Calculated properties

4H-SiC, 4H, Si(k) site | r2SCAN meta-GGA | smallest eigenvalue of the on-site force-constant matrix of Si: 25.7 eV/Å² | on-site IFC of Si (intermediate axis): 26.7 eV/Å² | largest eigenvalue of the on-site force-constant matrix of Si: 26.7 eV/Å²
c-BN, interstitial Si atom (Si_{i}), uncharged | HSE06 hybrid DFT (remark: from a small supercell, whose images affect the defect strongly) | smallest eigenvalue of the on-site force-constant matrix of Si: 32.3 eV/Å² | on-site IFC of Si (intermediate axis): 44.5 eV/Å² | largest eigenvalue of the on-site force-constant matrix of Si: 45.4 eV/Å²